DFT results

We ran r2SCAN on the (0001) RhCu₃Ga₃ surface (P6₃/m, hexagonal) (film 6.2 angstroms in thickness) and found that its average nearest-neighbor distance is 2.552 Å, its separation of the film's two opposite outermost atomic planes is 4.517 Å and its minimum nearest-neighbour distance is 2.541 Å.
We ran r2SCAN on the (110) Ti₃Pt₅ surface (P4/mmm, tetragonal) (film 9.3 angstroms in thickness) and found that its average nearest-neighbor distance is 2.599 Å, its separation of the film's two opposite outermost atomic planes is 7.000 Å and its minimum nearest-neighbour distance is 2.547 Å.
We ran r2SCAN on the (100) Sc₄Zr₅ surface (I4/mmm, tetragonal) (film 9.5 angstroms in thickness) and found that its average nearest-neighbor distance is 3.081 Å, its separation of the film's two opposite outermost atomic planes is 8.087 Å and its minimum nearest-neighbour distance is 2.948 Å.
When the (101̄0) Mn₅Ni surface (P6̄2m, hexagonal) (film 7.4 angstroms in thickness) is calculated with PBEsol (remark: doubtful), the average nearest-neighbor distance is 2.378 Å, the separation of the film's two opposite outermost atomic planes is 6.436 Å and the minimum nearest-neighbour distance is 2.374 Å.
When the (101) Zr₃Fe₂Au surface (P4/mmm, tetragonal) (film 5.9 angstroms in thickness) is calculated with PBEsol, the average nearest-neighbor distance is 2.548 Å, the separation of the film's two opposite outermost atomic planes is 4.407 Å and the minimum nearest-neighbour distance is 2.415 Å.
We ran r2SCAN on the (112̄0) AgNiS₂ surface (P6₃/mmc, hexagonal) (film 8.3 angstroms in thickness) and found that its average nearest-neighbor distance is 2.227 Å, its separation of the film's two opposite outermost atomic planes is 6.586 Å and its minimum nearest-neighbour distance is 2.128 Å.
When the (100) Rh₃Ga surface (I4/mmm, tetragonal) (film 7.7 angstroms in thickness) is calculated with r2SCAN, the average nearest-neighbor distance is 2.617 Å, the separation of the film's two opposite outermost atomic planes is 5.813 Å and the minimum nearest-neighbour distance is 2.602 Å.
We ran r2SCAN on the (110) half-Heusler VRuSb surface (film 10.6 angstroms in thickness) and found that its average nearest-neighbor distance is 2.474 Å, its separation of the film's two opposite outermost atomic planes is 9.030 Å and its minimum nearest-neighbour distance is 2.292 Å.
We ran r2SCAN on the (101̄0) LaPdAg₂In₄ surface (R3̄m, rhombohedral) (film 6.7 angstroms in thickness) and found that its average nearest-neighbor distance is 2.834 Å, its separation of the film's two opposite outermost atomic planes is 6.927 Å and its minimum nearest-neighbour distance is 2.612 Å.
We ran r2SCAN on the (010) Ti₃C₂O surface (C2/m, monoclinic) (film 9.1 angstroms in thickness) and found that its average nearest-neighbor distance is 2.067 Å, its separation of the film's two opposite outermost atomic planes is 7.672 Å and its minimum nearest-neighbour distance is 2.023 Å.
We ran HSE06 on the (010) surface of CsTlCu2Cl4 (I222) (4.0 Å film) and found that its average nearest-neighbor distance is 2.396 Å, its separation of the film's two opposite outermost atomic planes is 2.445 Å and its minimum nearest-neighbour distance is 2.112 Å.
We ran r2SCAN on the (112̄0) Nb₂WMoC₄ surface (P3m1, trigonal) (film 4.4 angstroms in thickness) and found that its average nearest-neighbor distance is 2.083 Å, its separation of the film's two opposite outermost atomic planes is 2.876 Å and its minimum nearest-neighbour distance is 2.021 Å.
We ran PBEsol on a (100)-oriented film of Ta₆Nb (approximately 10 Å thick, {210} in cubic notation, with zirconium replacing the outermost tantalum) and found that its average nearest-neighbor distance is 2.781 Å, its vertical distance between the top and bottom atoms is 9.335 Å and its nearest-neighbour separation between a substitutional atom and the host film is 2.774 Å.
We ran HSE06 on the (11-20) surface of Sr2CN2F2 (P-3m1) (6.0 Å film) and found that its average nearest-neighbor distance is 1.905 Å, its separation of the film's two opposite outermost atomic planes is 4.012 Å and its minimum nearest-neighbour distance is 1.225 Å.
We ran r2SCAN on the (100) CaPtSiGe₂ surface (I4mm, tetragonal) (film 4.4 angstroms in thickness) and found that its average nearest-neighbor distance is 2.574 Å, its separation of the film's two opposite outermost atomic planes is 2.950 Å and its minimum nearest-neighbour distance is 2.369 Å.
We ran r2SCAN on the (110) SrZrPd₂ surface (P4/mmm, tetragonal) (film 7.2 angstroms in thickness) and found that its average nearest-neighbor distance is 2.847 Å, its separation of the film's two opposite outermost atomic planes is 5.836 Å and its minimum nearest-neighbour distance is 2.671 Å.
We ran r2SCAN on the (100) surface of Au3Al2 (Pnma) (11.9 Å film) and found that its average nearest-neighbor distance is 2.552 Å, its separation of the film's two opposite outermost atomic planes is 11.41 Å and its minimum nearest-neighbour distance is 2.515 Å.
When the (101̄0) Sr₂Ag₃In₆ surface (P6̄2m, hexagonal) (film 7.3 angstroms in thickness) is calculated with r2SCAN, the average nearest-neighbor distance is 2.873 Å, the separation of the film's two opposite outermost atomic planes is 5.264 Å and the minimum nearest-neighbour distance is 2.660 Å.
We ran PBEsol on the (010) Rb₂LiAs surface (Cmcm, orthorhombic) (film 12.3 angstroms in thickness) and found that its average nearest-neighbor distance is 2.903 Å, its separation of the film's two opposite outermost atomic planes is 12.08 Å and its minimum nearest-neighbour distance is 2.403 Å.
We ran PBEsol on a (001) film of CaCrO3 (about 8 Å thick, with Se for the outermost O) and found that its average nearest-neighbor distance is 2.026 Å, its vertical distance between the top and bottom atoms is 9.207 Å and its nearest-neighbour separation between a substitutional atom and the host film is 2.492 Å.
We ran r2SCAN on the (110) RuPdP surface (F4̄3m, cubic) (film 9.8 angstroms in thickness) and found that its average nearest-neighbor distance is 2.368 Å, its separation of the film's two opposite outermost atomic planes is 7.927 Å and its minimum nearest-neighbour distance is 2.309 Å.
When the (100) SrMg₂Rh₂ surface (P4/mbm, tetragonal) (film 3.9 angstroms in thickness) is calculated with r2SCAN, the average nearest-neighbor distance is 2.574 Å, the separation of the film's two opposite outermost atomic planes is 3.203 Å and the minimum nearest-neighbour distance is 2.555 Å.
We ran PBEsol on the (0001) trigonal Te surface (film 15.9 angstroms in thickness) and found that its average nearest-neighbor distance is 2.838 Å, its separation of the film's two opposite outermost atomic planes is 13.11 Å and its minimum nearest-neighbour distance is 2.761 Å.
When the (101̄0) Y₃NiZn₂Al₃ surface (P6̄2m, hexagonal) (film 6.0 angstroms in thickness) is calculated with r2SCAN, the average nearest-neighbor distance is 2.659 Å, the separation of the film's two opposite outermost atomic planes is 4.716 Å and the minimum nearest-neighbour distance is 2.570 Å.